Calculated properties

HSE06 gives the (10-10) surface of hexagonal AsPdRh in P-62m, hexagonal (22.3 Å film) (remark: doubtful: it includes the strain energy of another functional's geometry) a surface energy of 1.50 J/m².

r2SCAN+SOC gives the (001) surface of tetragonal Pd4Te in P-42_1c, tetragonal (11.5 Å film) (remark: doubtful: it includes the strain energy of another functional's geometry) a surface energy of 1.13 J/m².

PBEsol gives the (100) surface of tetragonal AlPt8 in I4/mmm, tetragonal (16.5 Å film) a surface energy of 2.44 J/m².

r2SCAN predicts that the (10-10) surface of trigonal K2Mg2O7Si2 in P-31m, trigonal (4.4 Å film) has a surface energy of 0.96 J/m².

r2SCAN predicts that the (110) surface of cubic FeRhTaZn in F-43m, cubic (4.2 Å film) has a surface energy of 2.10 J/m².

HSE06 predicts that the (11-20) surface of hexagonal AsBeLi in P6_3mc, hexagonal (9.6 Å film) has a surface energy of 0.86 J/m².

MS-PBEl gives the (110) surface of monoclinic Pt3Sn4 in C2/m, monoclinic (8.0 Å film) (remark: doubtful: it includes the strain energy of another functional's geometry) a surface energy of 1.06 J/m².

r2SCAN+rVV10 predicts that the (11-20) surface of Y2Ni2Te in P-6m2 (8.0 Å film) has a surface energy of 1.35 J/m².

r2SCAN predicts that the (100) surface of orthorhombic BNTi2 in Cmcm, orthorhombic (6.2 Å film) has a surface energy of 3.11 J/m².

HISS gives the (10-11) surface of Li2ZrF6 in P-31m (12.6 Å film) (remark: doubtful: it includes the strain energy of another functional's geometry) a surface energy of 0.37 J/m².

r2SCAN+SOC predicts that the (11-20) surface of trigonal AsBr6CdTl in P312, trigonal (3.5 Å film) (remark: doubtful: it includes the strain energy of another functional's geometry) has a surface energy of 0.14 J/m².

MACE-MPA-0 (machine-learned potential) gives the (010) surface of orthorhombic Au4Pd3 in Immm, orthorhombic (3.9 Å film) a surface energy of 1.23 J/m².

r2SCAN predicts that the (110) surface of triclinic Se3V2 in P-1, triclinic (8.0 Å film) (remark: not the ground state; doubtful) has a surface energy of 0.68 J/m².

TPSS gives the (010) surface of OsBiSe in P21/c (9.6 Å film) (remark: doubtful: it includes the strain energy of another functional's geometry) a surface energy of 0.94 J/m².

HSE06 gives the (010) surface of double perovskite IrLa2MgO6 (11.2 Å film) (remark: doubtful: it includes the strain energy of another functional's geometry) a surface energy of 1.39 J/m².

r2SCAN gives the (001) surface of orthorhombic AsCrPd in Pnma, orthorhombic (11.3 Å film) (remark: doubtful: it includes the strain energy of another functional's geometry) a surface energy of 1.19 J/m².